PBE+D3(BJ) gives NbSn3S8 [P-3m1, no. 164] a mean atomic volume of 21.9 Å³ per atom.
DFT-PBE gives SnPb2Mg3Se6 [C2/m, no. 12] a mean atomic volume of 25.1 Å³ per atom.